HISS predicts that a hollow-adsorbed C adatom with one dangling bond and three Si back-bonds near the 4H-SiC/SiO2 interface on polar faces (model 3) (0.5 Å into the amorphous SiO2 from interface 1, the Si face, (0001), of 4H-SiC against SiO2, total charge 0, reaction: C• + H2 → C-H + H) (remark: one path at one site in one model; the reactants have a lower arrangement; the same calculation in HSE06 missed its lab check) has a forward activation energy of 0.19 eV.